Calculated properties

Crystal, Case, Theory, Remark, Result
2H-AlN, "complex formed by nitrogen-site oxygen and aluminum-site zirconium (ON–ZrAl), in its lowest form at each charge", r2SCAN meta-GGA, the spin is unsure; not checked against measurements, "lowest principal elastic dipole moment at charge 0 (positive sign: defect expands the lattice) 6.8 eV; middle principal value of the elastic dipole tensor Pij at q = 0 (positive = expands the crystal) 11.9 eV; P1 in the 0 charge state (elastic dipole principal values ordered P1 ≥ P2 ≥ P3, positive for dilatation of the crystal) 18.9 eV"
w-Al0.75Sc0.25N with 6.25% Zr and 2.08% compensating vacancies on the cation sublattice, "(0001) film at +1% biaxial strain, one quasi-random Al32Sc12Zr3N48 cell, uniform polarization reversal through the layered hexagonal structure", r2SCAN+rVV10, -, mean distance moved by the anions relative to the cations 0.893 Å; mean effective charge of an anion over its switching displacement -3.06 e